At the HSE06 on r²SCAN geometries level, an O atom (bonded to 3 Ga and 1 Zn; 3.00 Å from the defect) at an O vacancy holding two H (charge 0; as two H on metals; the missing O was bonded to 2 In and 1 Ga; nearest metals Ga at 1.9 Å, In at 2.0 Å, In at 2.5 Å, Zn at 3.1 Å and Ga at 3.4 Å) in a-InGaZnO₄ (cooling rate 3 K/ps) (remark: such values missed their lab check; a learned potential made the glass) shows an oxygen-17 quadrupolar coupling C_Q of 3.02 MHz.